Q: What does LAK with a full core hole on r²SCAN geometries give for an O atom (neighbours Ga at 1.89 Å (which has 4 O), Zn at 1.94 Å (4 O), In at 2.17 Å (5 O), Zn at 2.21 Å (4 O)) in InGaZnO4 (amorphous, low density, 5.24 g/cm³) (defect-free quenched configuration #1, spectral broadening 1 eV, measured ZnO peak used as the energy calibration standard) (remark: not checked against measurements; a learned potential made the glass)?
A: The O K-edge XAS cross section at the maximum of the sole peak is 1.41 Mb.

Q: What does RPBE//rev-vdW-DF2 give for the reaction Si(CH3)3(OH)* → Si(CH3)2(OH)* + CH3* on Ru(0001) (remark: not checked against measurements)?
A: The energy of reaction with all species adsorbed separately is -0.21 eV.

Q: What does r²SCAN on HSE06 geometries give for the (H(i) + V(O)) complex in m-HfO2 (charge -2, spin 1/2, on the O site with 4 Hf at a mean 2.20 Å, about C1 symmetry, nucleus: O with 4 Hf at 2.11 to 2.27 Å, 2.27 Å from the atom with the most spin)?
A: The net spin within the atom's Voronoi cell is 0.039 electrons.

Q: What does HSE06-D3//r²SCAN+rVV10 give for CF4 adsorbed on Si(100)-(2×1), with one OH and one H on each dimer, and every OH on the same side of the row (coverage 0.85 per nm², intact) (remark: not checked against measurements)?
A: The binding energy to the surface (negative if bound) is -0.14 eV.

Q: What does r²SCAN+rVV10 give for the band of the Si-O stretch of OH bonded to Si (mixed with the motion of the slab's own bonds; the lower in wavenumber of 2 such; one mode per cell) at the reacting site after the step O-H* + Mo(NtBu)2(NMe2)2 → O-Mo(NtBu)2(NMe2)* + HNMe2 on α-cristobalite SiO2(101) surface with 4.9 single silanol groups per nm² (slab model with a cell area of 1.6 nm²) (remark: not checked against measurements; the product may have lower forms)?
A: The absolute IR intensity A per cell (E-field perpendicular to the surface) is 32 km/mol.